At the HSE06 hybrid DFT level, La6LuSe8 [Fm-3m] shows a calculated VBM–CBM gap of 0.00 eV.
At the r2SCAN meta-GGA level, VSn2O6 [P42/mnm] (with the lattice vectors of MoSn2O6) shows a calculated VBM–CBM gap of 0.80 eV.